Calculated properties

monoclinic ZrO2 (space group P21/c), nearest-neighbor N_O–Nb_Zr pair, charge +1, spin 1/2, on the O site with 3 Zr at a mean 2.09 Å, about C1 symmetry, nucleus: Zr with 6 O at 2.06 to 2.25 Å and 1 N at 2.19 Å, 2.19 Å from the atom with the most spin by PBEsol on HSE06 geometries (remark: hardly checked against measurements for such a metal; this charge is never the stable one; the isotropic part lacks core polarization) -> ⁹¹Zr anisotropic hyperfine coupling constant b (A∥ = a + 2b) -1.08 MHz
ordered Hf0.5Zr0.5O2 (space group Pc), nearest-neighbor Mg_Hf–V_O pair, polar orthorhombic phase, Hf and Zr in alternate (001) planes, charge -1, spin 1/2, on the O site with 2 Hf and 1 Zr at a mean 2.11 Å, about C1 symmetry, nucleus: Zr with 7 O at 2.04 to 2.28 Å, 3.54 Å from the atom with the most spin by PBEsol on HSE06 geometries (remark: the isotropic part lacks core polarization) -> ⁹¹Zr anisotropic hyperfine coupling constant b (A∥ = a + 2b) -0.61 MHz